DFT results

With GGA-PBEsol, we obtain for the (110) half-Heusler HfPtGe surface (4.3 Å thick layer) an avg. NN distance r<sub>NN</sub> of 2.552 Å, a slab thickness between the outermost nuclei of 2.314 Å and a shortest nearest-neighbor distance of 2.485 Å.
Calculations on a gallium-on-beryllium substitution in beta-BeO (1-in-16 replacement) with r²SCAN yield a lattice constant a of 4.698 Å, a unit cell dimension c of 2.740 Å, a mean dopant-site bond length (CN = 4) of 1.970 Å and a ΔV<sub>atom</sub>/V<sub>atom</sub> of 5.860 %.
Calculations on a (001)-oriented film of HfO<sub>2</sub> (slab thickness of about 8 Å) with LDA yield an electron affinity of 2.18 eV.
Calculations on a 2D form of ordered InSe<sub>0.5</sub>S<sub>0.5</sub> (#8) (1 ML) with SevenNet-l3i5+D3(BJ) (machine-learned potential) yield a cleaving energy of 0.27 J/m^2.
With GGA-PBEsol, we obtain for HfTi<sub>2</sub>Si<sub>3</sub>O<sub>12</sub> (#1) (remark: doubtful) an effective mass of electrons of 7.32 m₀.
Calculations on the (11-20) Si<sub>3</sub>C surface (#156) (10.1 Å thick layer) with r²SCAN yield a work function Φ of 4.65 eV.
With GGA-PBEsol, we obtain for the (110) surface of galena (PbS) (Fm-3m) (12.5 Å film) a specific surface energy of 0.40 J/m^2.
With MS2, we obtain for a neutral silicon vacancy defect (site 3 of 3) in TaSi<sub>3</sub>C<sub>4</sub> (#8) (24-atom simulation cell) (remark: doubtful: a label or description may not fit the structure that was computed) a near-Fermi-level density of states (DOS, window half-width ≈ 0.4 eV) of 0.251 states/eV per atom.